DFT results

With DFT-PBEsol, we obtain for NiRu7 [P-6m2] (-1.5% biaxial strain in the (10-10) plane) an atomic volume of 13 Å^3/atom. Calculations on trigonal PdTl<sub>2</sub>F<sub>6</sub> [P-3m1] with DFT (LDA) yield an electron band mass of 2.18 mₑ.